Simulation summary

According to DD-PBE0 on HSE06 geometries, La on Hf's site next to a vacancy of O in HfO2 (Pca21) (charge 0, spin 1/2, on the O site with 3 Hf at a mean 2.10 Å, about C1 symmetry, nucleus: Hf with 7 O at 2.02 to 2.26 Å, 3.5 Å from the atom with the most spin) (remark: the electron may be partly the host's own) has a net spin on the atom (in its Voronoi cell) of 0.007 electrons.